DFT results

[r²SCAN] ZrGe₂O₆ [Cm, #8] (remark: without LO-TO splitting): highest-frequency Γ mode without LO–TO splitting = 863 cm^-1
[r²SCAN] Sn8PbGe [P4/m]: formation enthalpy = 0.25 eV atom⁻¹
[PBEsol+DMFT] CaRhMnSi₂ [I-4m2, #119]: max. long-lived d moment (PM state) = 2.504 Bohr magnetons, highest instantaneous on-site magnetic moment of the d electrons = 2.937 Bohr magnetons
[GGA-PBEsol] Cd₂Hg₂SSeTe₂ [Amm2, #38]: formation enthalpy = -0.30 eV atom⁻¹
[HISS] Al₅As₃Sb₂ [R3m, #160]: calculated energy gap = 1.62 eV
[PET-MAD-S 1.6 (machine-learned potential)] Au₂SnSSe₂ [Cmc2₁, #36] (remark: doubtful: it relaxed to a cell whose proportions differ from the given one's by over 8%): wavenumber of the lowest-lying optical phonon at the Brillouin zone centre (negative if imaginary) = 28.29 cm^-1
[r2SCAN+D3(BJ)] vanadyl phosphate [P4/nmm, #129]: formation enthalpy = -2.42 eV atom⁻¹ [expt.: VPO5 (phase not stated): formation enthalpy -1658.5 kJ/mol (298 K)]
[DFT-LDA] ZnSe [Fm-3m]: density of states within about 0.2 eV of the Fermi energy = 0.353 states/eV per atom, average band velocity magnitude at EF = 5.172 10⁵ m/s
[r²SCAN] Ba2Pd3 [Immm]: formation enthalpy = -0.60 eV atom⁻¹
[N12] Co₃Ni [Pm-3m, #221]: density of states within about 0.4 eV of the Fermi energy = 1.136 states/eV per atom, spin polarization around the Fermi energy = -64.34 %, maximum spin magnetic moment on a single atom = 1.601 Bohr magnetons
[r²SCAN] Pt₃Au₂Cu [P-3m1, #164]: formation enthalpy = -0.05 eV atom⁻¹
[GGA-PBEsol] vanadium diphosphide [C2/m, #12], -0.8% uniaxial strain along [001]: V/N = 13.2 Å³ per atom